According to r2SCAN+SOC, Pt at the Rh position in Ca2Rh (space group Fm-3m, #225) (1 of 16 replaced) has a substitutional energy of -1.59 eV.
At the r2SCAN+rVV10 level, Co at the Mg position in orthorhombic MgSiO3 perovskite (1 of 8 replaced) shows a substitutional energy of 4.18 eV.
According to SevenNet-l3i5 (machine-learned potential), Hg at the Cd position in Cd3Zn4Se7 (space group R3, #146) (1 of 6 replaced) has a substitutional energy of 0.89 eV.
At the MS0 level, Pb substituting for Zn in stannite Cu2ZnGeS4 (space group I-42m) (1 in 4) (remark: doubtful: it includes the strain energy of another functional's geometry) shows a substitutional energy of 1.96 eV.
At the r²SCAN level, Zn substituting for Ag (site 2 of 2) in 4H-Ag (space group P63/mmc) (1 in 36) (remark: doubtful) shows a substitutional energy of -0.18 eV.
According to PBEsol, Pb at the Mg position in BaMg2Ge2 (space group I4/mmm, #139) (1 of 10 replaced) has a substitutional energy of 0.84 eV.
At the PBEsol level, Sn substituting for Cr in Tl2Cr2PbO8 (space group R-3m) (1 in 4) shows a substitutional energy of 5.36 eV.
According to LDA, Pt substituting for Ir in Mg4IrZn (space group I4/mcm) (1 in 8) (remark: doubtful: it includes the strain energy of another functional's geometry) has a substitutional energy of -0.85 eV.
According to PET-OMat-S (machine-learned potential), Ge substituting for Si (8-fold site) in V3Ni4Si4 (space group Immm) (1 in 12) has a substitutional energy of 0.68 eV.
According to SevenNet-0 (machine-learned potential), Br substituting for O in CuO (space group P42/mmc) (1 in 16) has a substitutional energy of 2.06 eV.
At the r2SCAN+SOC level, Sb at the Ge position in Pd7InGe2 (space group Fmmm, #69) (1 of 6 replaced) (remark: doubtful: it includes the strain energy of another functional's geometry) shows a substitutional energy of 0.52 eV.
According to PET-OMat-S (machine-learned potential), Mn substituting for Fe in FeGe2 (space group I4/mcm) (1 in 8) has a substitutional energy of -0.02 eV.
According to HSE06, Fe substituting for Si (site 1 of 2) in two-layer pseudowollastonite (CaSiO3) (space group C2/c) (1 in 6) has a substitutional energy of 5.87 eV.
At the r²SCAN level, Ga substituting for Sn in Ca6SnO8 (space group Fm-3m) (1 in 4) shows a substitutional energy of 2.28 eV.
According to PET-OMat-S (machine-learned potential), Zn at the Cu position in ScTiCu4GaAl (space group P4/mmm, #123) (1 of 16 replaced) has a substitutional energy of 0.30 eV.
At the r²SCAN level, Rh at the Cu position in stannite Cu2HgSnSe4 (1 of 8 replaced) shows a substitutional energy of 1.34 eV.